At the vdW-DF-C09 level, a neutral Sb-on-Zn antisite in Cs2K2ZnSb2 (R-3m) (28-atom cell) shows a net spin magnetic moment per cell of 1 Bohr magnetons and a highest spin moment of any atom of 0.313 Bohr magnetons.
At the r²SCAN+rVV10 level, Fe2PtNi(100) (I4/mmm, No. 139) (t_film = 7.3 Å) shows a density of states within about 0.2 eV of the Fermi energy of 0.827 states/eV per atom, a spin polarization near EF of -71.22 % and a highest spin moment of any atom of 3.340 Bohr magnetons.
According to LDA, InGaAl3Sb5(010) (Cm, No. 8) (t_film = 8.8 Å) has a valence band maximum below the vacuum level of 4.84 eV.
According to HSE06, an As dopant on an O site (site 6 of 8) in LaTiNO2 (P1, No. 1) (doped with 12.5% arsenic) has a calculated energy gap between occupied and unoccupied states of 0.000 eV.